Simulation summary

Within DFT-r2SCAN, SrNi5As3 (space group Cmcm) is found to have a g(E$_{F}$) of 0.51 per eV per atom.

C28H24N2O4S2 (space group P-1) was studied in r2SCAN+rVV10, where its average electron effective mass equals 4.40 m0.

Au$_{5}$AgPd$_{2}$ (space group Pbam) was studied in DFT-r2SCAN, where its wavelength of the reflectance dip equals 500 nm and its dip reflectivity R$_{dip}$ equals 49 %.

Within DFT-r2SCAN, FeMnCaAs$_{2}$ (space group I$\bar{4}$m2) is found to have a largest on-site spin moment (sphere-integrated) of 3.52 μ_B.

Ba2Y3Si2O8F5 (space group Pba2) was studied in DFT-HSE06, where its calculated smallest direct gap equals 6.70 eV and its calculated E$_{g}$^SOC equals 6.70 eV.

FeV$_{6}$Si (space group Pm$\bar{3}$) was studied in DFT-r2SCAN (remark: metallic, and in good metals electrons carry most of the heat), where its Pugh ratio (K/G) equals 1.88, its longitudinal acoustic velocity equals 7.15 km/s, its S-wave velocity V$_{S}$ equals 3.99 km/s, its average sound velocity equals 4.45 km/s, its Debye temperature (Θ$_{D}$) equals 569 K and its minimum lattice thermal conductivity equals 1.6 W m⁻¹ K⁻¹.

Within DFT-HSE06, TmCu3S3 (space group R-3) (remark: 4f levels left out) is found to have a calculated band gap E$_{g}$ of 2.4 eV.

C$_{14}$H$_{13}$AgClN$_{5}$O$_{4}$ (space group P2$_{1}$/m) was studied in DFT-HSE06, where its calculated band gap E$_{g}$ equals 2.8 eV.

Eu2GaO3F (space group P4/nmm) was studied in DFT-r2SCAN, where its total solar absorptance of an opaque surface equals 86 %, its daylight transmission at 10 nm thickness equals 75 %, its width of the energy range where the principal components of Re ε differ in sign equals 0.02 eV and its average interband ε₂ between 800 and 2500 nm equals 1.0.

RbN$_{2}$H$_{6}$Br (space group C2/c) was studied in r2SCAN+rVV10, where its electric field gradient V$_{zz}$ at Rb equals 1.97 ×10²¹ V/m², its η of the EFG at Rb equals 0.82, its absolute value of the nuclear quadrupole coupling constant of rubidium equals 6.34 MHz, its highest nuclear quadrupole resonance frequency of rubidium equals 3.51 MHz, its electric field gradient V$_{zz}$ at N equals -7.38 ×10²¹ V/m² and its η of the EFG at N equals 0.06.

TbNaP$_{2}$S$_{6}$ (space group P$\bar{1}$) was studied in DFT-r2SCAN, where its effective hole mass 5° away from the [11$\bar{1}$] direction equals 1.1 m0, its effective hole mass 15° away from the [111] direction equals 2.6 m0 and its effective hole mass 14° away from the [1$\bar{1}$0] direction equals 9.6 m0.

Within DFT-r2SCAN, SnGaPd$_{2}$Ba (space group P4/nmm) is found to have an average Bader volume of Ba of 25.8 Å³, an average Bader volume of Pd of 23.7 Å³, an average Bader volume of Ga of 18.2 Å³ and an average Bader volume of Sn of 24.0 Å³.

Within DFT-r2SCAN, MoW$_{5}$V$_{6}$ (space group Immm) is found to have an interband imaginary permittivity ε″ at 0.5 eV of 35, an interband imaginary permittivity ε″ at 0.75 eV of 27, an interband imaginary permittivity ε″ at 1 eV of 27, an interband imaginary permittivity ε″ at 1.25 eV of 24, an interband imaginary permittivity ε″ at 1.5 eV of 25 and an interband imaginary permittivity ε″ at 2 eV of 25.

Fe$_{2}$Ag$_{5}$F$_{12}$ (space group C2/m) was studied in r2SCAN+U, where its nearest-neighbour Fe–F distance equals 1.88 Å and its nearest-neighbour Ag–F distance equals 2.14 Å.

Pd$_{5}$Mg$_{2}$Te (space group Pbam) was studied in DFT-r2SCAN, where its Fermi-level density of states g(E$_{F}$) in the presence of SOC equals 0.44 per eV per atom.

InV$_{5}$ (space group Cmmm) was studied in DFT-r2SCAN, where its elastic stiffness C11 equals 273 GPa, its elastic stiffness C12 equals 48.8 GPa, its elastic stiffness C13 equals 98.3 GPa, its elastic stiffness C22 equals 219 GPa, its elastic stiffness C23 equals 95.0 GPa and its elastic stiffness C33 equals 228 GPa.

Al$_{4}$Zn$_{3}$Ag (space group C2/m) was studied in DFT-r2SCAN, where its elastic stiffness C11 equals 120 GPa, its elastic stiffness C12 equals 63.8 GPa, its elastic stiffness C13 equals 72.5 GPa, its elastic stiffness C22 equals 137 GPa, its elastic stiffness C23 equals 75.2 GPa and its elastic stiffness C33 equals 146 GPa.

Within r2SCAN+rVV10, Pb$_{2}$SrI$_{6}$ (space group C2/m) is found to have a calculated band gap E$_{g}$ of 3.0 eV.

Within DFT-r2SCAN, VRu3Ir (space group P21/m) is found to have a magnetic polarization J of 0.075 T and an electron spin polarisation at ε$_{F}$ of 15 %.

Within r2SCAN+rVV10, ZnNiCa$_{2}$ (space group R3m) is found to have a g(E$_{F}$) of 0.59 per eV per atom.

Cs2RbGaBi2 (space group Ibam) was studied in DFT-r2SCAN, where its band gap E$_{g}$ neglecting spin-orbit coupling (r2SCAN) equals 0.47 eV.

Within r2SCAN+rVV10, AgLaBaTe$_{2}$Se (space group Cmcm) is found to have a silver 4d occupation number per atom of 9.8, an occupied Ag 4d band center relative to the valence band maximum of -3.93 eV, a barium 5p occupation number per atom of 6.0, an occupied Ba 5p band center relative to the valence band maximum of -13.08 eV, a lanthanum 5d occupation number per atom of 1.9 and a lanthanum 4f occupation number per atom of 0.2.

Rb2BaOs2O7 (space group I4/mmm) was studied in DFT-r2SCAN, where its E_above_hull equals 25 meV per atom, its cohesive energy equals 5.02 eV per atom, its density equals 7.60 g/cc and its DFT+SOC formation energy equals -1.724 eV per atom.

Within r2SCAN+rVV10, Cs2N2Br (space group C2/m) is found to have an absolute value of the nuclear quadrupole coupling constant of nitrogen of 3.95 MHz, a highest nuclear quadrupole resonance frequency of nitrogen of 3.40 MHz, an electric field gradient V$_{zz}$ at Br of 0.69 ×10²¹ V/m², a η of the EFG at Br of 0.89, an absolute value of the nuclear quadrupole coupling constant of bromine of 5.12 MHz and a highest nuclear quadrupole resonance frequency of bromine of 2.87 MHz.